Calculated properties

With DFT-r2SCAN, we obtain for orthorhombic MgSn2O5 (Cmcm) a maximum phonon frequency of 767 cm-1, a highest long-wavelength LO phonon frequency ω_LO of 766 cm-1, an average phonon wavenumber of 376 cm-1, an equivalent Debye temperature for the first phonon frequency moment of 721 K, a maximum phonon gap width Δω_max of 0 cm-1 and a zero-point energy correction of 69.9 meV atom⁻¹.
Calculations on monoclinic InRuO4 (P21/c) with DFT-r2SCAN yield an rms displacement u_rms of In along [100] at T = 298 K of 0.074 Å, an rms vibrational amplitude of In in the b direction at 298 K of 0.073 Å, a root-mean-square displacement of indium along the c axis at 298 K of 0.068 Å, an rms displacement u_rms of Ru along [100] at T = 298 K of 0.055 Å, an rms vibrational amplitude of Ru in the b direction at 298 K of 0.056 Å and a root-mean-square displacement of ruthenium along the c axis at 298 K of 0.054 Å.